compound	space group	case	method	mean atomic volume [Å^3/atom]
Bi2OTe2	P4/nmm	at 2 GPa	rev-vdW-DF2	27.4